[r²SCAN+rVV10] cubic perovskite BaNbO3 (Pm-3m), (210) surface: E_vac − EF = 2.18 eV
[HSE06+D3] hexagonal magnesium selenide (P63/mmc): calculated electronic band gap = 3.00 eV; vs lab value: MgSe (zinc blende, F-43m): band gap = 4.05 eV (300 K)
[DFT (r2SCAN)] cubic Ga8BiAs7 (F-43m): ΔEf = -0.36 eV per atom
[DFT (r2SCAN)] orthorhombic Li5TlO4 (Pmmn): ΔEf = -1.64 eV per atom
[r²SCAN+rVV10] trigonal CsNaLiSb (P-3m1): theoretical density = 3.52 g/cm³, energy relative to competing phases = 43 meV per atom, cohesive energy per atom = 2.17 eV per atom
[r²SCAN+rVV10] tetragonal HgBeTe2 (I-42d): ΔEf = -0.30 eV per atom
[DFT (r2SCAN)] cubic Fe2MoSi (Fm-3m): mean atomic volume = 12.3 Å³ per atom
[RPBE] monoclinic Ba4GeO3 (P21/m), (101) face: nitrogen adsorption energy calculated with the RPBE functional = 0.27 eV
[DFT (r2SCAN)] orthorhombic Sr2MgPt2 (Immm): shear modulus μ = 30 GPa, Young's modulus E = 78 GPa
[PET-MAD, on structures that it relaxed and DFT didn't] tetragonal Mn3Sc4Cr2O12 (I41/amd), (001) face (remark: on (001), next to Mn): activation energy for dissociative chemisorption of H2(g) (ML potential energies and geometries) = 1.06 eV, dissociation barrier of adsorbed H2 (MLIP, on MLIP-relaxed structures) = 1.66 eV, transition-state energy for H2 dissociation (MLIP energies and geometries) = 1.06 eV, MLIP energy of adjacent coadsorbed H2 fragments (MLIP-relaxed structures) = 0.05 eV
[r²SCAN+rVV10] In3GaSe3 (Pnnm): ΔEf = -0.54 eV per atom
[r²SCAN+U] triclinic Mn17O4(AsO6)2(AsO4)4 (P-1): largest site-resolved magnetic moment = 4.30 μ_B, μ0M = 0.00 T, energy advantage of parallel spin alignment over the best alternative arrangement = -43 meV per magnetic atom
[DFT (r2SCAN)] Gd2S3-type Y2O3 (Pnma): ΔEf = -3.77 eV per atom; vs lab value: Y2O3 (α, Ia-3): formation enthalpy = -1905.4 kJ/mol (298 K)
[DFT (r2SCAN)] Ac2MgGeO6 (R-3): mean atomic volume = 12.3 Å³ per atom
[DFT (r2SCAN)] Ti11H4 (R-3m), no spin: ΔEf = -0.18 eV per atom
[DFT (r2SCAN)] orthorhombic CoGa2Al (Cmcm), (010) face: γ_surf = 1.28 J m⁻²
[DFT (r2SCAN)] rhombohedral ScHf2N (R3m): K0 = 136 GPa
[DFT (r2SCAN)] rhombohedral Ca6CrRuN6 (R3): shear modulus μ = 60 GPa, Young's modulus E = 150 GPa
[DFT (r2SCAN)] cubic Ti5Os8Ge3 (Pm-3m): shear modulus μ = 144 GPa, Young's modulus E = 367 GPa
[r²SCAN+rVV10] cubic Cu2Ge2Se3 (I213): shear modulus μ = 13 GPa, Young's modulus E = 36 GPa
[r²SCAN+D4] KLa7Pt2Rh2Te6 (P-3m1): shear modulus μ = 19 GPa, Young's modulus E = 51 GPa
[DFT (r2SCAN)] tetragonal zirconium diphosphide (I4/mcm), (100) face: E_vac − EF = 5.43 eV
[r²SCAN+rVV10] orthorhombic B2AsP (Pca21): calculated electronic band gap = 1.44 eV
[r²SCAN+rVV10] orthorhombic KGd3O2NI3 (Fmmm): theoretical density = 5.88 g/cm³, energy relative to competing phases = 48 meV per atom, cohesive energy per atom = 5.31 eV per atom